Calculated properties

Compound	Space group	System	Functional	Result
monoclinic HfO2	P21/c	Ba on Hf's site next to C on O's site	DFT (r2SCAN)	lowest energy found at a separation of 3.84 Å relative to the nearest-neighbor pair (charge state -4) -1.31 eV; lowest energy found at a separation of 4.02 Å relative to the nearest-neighbor pair (charge state -4) -0.85 eV; lowest energy found at a separation of 4.24 Å relative to the nearest-neighbor pair (charge state -4) -0.85 eV; lowest energy found at a separation of 4.36 Å relative to the nearest-neighbor pair (charge state -4) -0.95 eV; lowest energy found at a separation of 4.45 Å relative to the nearest-neighbor pair (charge state -4) -0.77 eV; lowest energy found at a separation of 4.49 Å relative to the nearest-neighbor pair (charge state -4) -0.65 eV
cubic boron arsenide	-	Be–C complex (Be_B–C_As)	DFT (r2SCAN)	lowest energy found at a separation of 3.97 Å relative to the nearest-neighbor pair (charge state -2) 0.32 eV